DFT results

When CoPt (Pm-3m) is calculated with EAM (force field) (remark: doubtful: the cell is unstable against strain in DFT), the polycrystalline shear modulus in the Voigt-Reuss-Hill approximation is 40.95 GPa, the VRH Young's modulus is 116.1 GPa, the C11 is 245.7 GPa, the C12 is 226.7 GPa, the C44 is 95.86 GPa and the isotropic Poisson ratio (VRH) is 0.417. Experiment gives CoPt (phase not stated) a Young's modulus of 196.13 GPa (tempered after quenching, partly ordered).
When In2Ga2P3Sb (Cmm2) (Ima2 order) is calculated with PET-OMat-S+D3(BJ) (machine-learned potential), the polycrystalline shear modulus in the Voigt-Reuss-Hill approximation is 31.86 GPa, the VRH Young's modulus is 81.71 GPa, the highest Γ-point phonon frequency of the simulation cell is 324.7 cm^-1 and the configurational energy (Amm2 ordering taken as zero) is -2.949 meV atom⁻¹.